DFT results

crystal & symmetry & case & method & remark & result \\
\hline
added Co atom in a-La2O3 & - & total cell charge +3, mean over cells of the lowest-energy site & r²SCAN & a learned potential made the glass; charge or spin leaves the guest in some cells; an electronic state is unsure & electrons lost by Co according to Bader charge analysis 1.29 e; M_tot 3.3 μ_B \\
aqueous cleavage of the B-O bond of B(OH)F-OSi(OH)3 (a cluster model of borosilicate glass) by HF with H3PO4 & - & 3 additional explicit water molecules, 1 M preassociated etchant, associative pathway & ωB97M-V/SMD//B3LYP-D4 & this method missed its lab check; rough, as its top isn't a saddle & ΔE‡_elec(gas) contribution to ΔG‡ (25 °C) 57.6 kJ/mol; implicit solvation contribution to the free energy barrier at 25 °C 1.4 kJ/mol; ZPE contribution to ΔG‡ at 25 °C -5.9 kJ/mol; thermal enthalpy term ΔH‡_therm of the Gibbs energy of activation at 25 °C 2.3 kJ/mol; ΔG‡ − ΔH‡ at 25 °C (entropic term, −TΔS‡) -7.7 kJ/mol \\
C interstitial at the asymmetric Σ27 (1 -4 1)/(-11 -4 5) grain boundary in fcc Ir (35.4° misorientation) & - & site ranked 3 of 148 by stability with a machine-learned interatomic potential (1 = most stable), 1.06 solute atoms/nm² & r2SCAN + Landauer transport & this method missed its lab check on pure metals' clean boundaries; the solute changed the boundary's structure & solute-induced increase in specific grain boundary resistance 0.055 fΩ m²; RA 0.678 fΩ m²; mean probability of electron backscattering into the (1 -4 1) grain for incidence from that grain 58.4 %; mean probability of electron backscattering into the (-11 -4 5) grain for incidence from that grain 57.5 %; ballistic Landauer conductance per unit area 0.8555 ×10¹⁵ S/m² \\
copper dialuminide (CuAl2) & I4/mcm & Al vacancy neighboring an interstitial N atom & r2SCAN + defect scattering theory & not checked against measurements & average residual resistivity per at.% over crystal directions, dilute limit 16.1 μΩ cm per at.%; Δρ_0,a/c in the dilute limit 16.4 μΩ cm per at.%; residual resistivity increase per at.% of defects along [001], dilute limit 15.5 μΩ cm per at.% \\